First-principles data

crystal	space group	functional	result
K3AlSb2	Ibam	r2SCAN+rVV10	electron density of states mass 0.85 m_e; effective density of conduction states at 300 K 2e+19 per cm³; distance to the next conduction band 0.54 eV; hole mass 1.4 m_e; hole density of states mass 2.2 m_e; effective density of valence states at 300 K 8.3e+19 per cm³
La7Ir5	C2/m	r2SCAN	mean Bader charge (La) 1.33 e; mean Bader charge (Ir) -1.86 e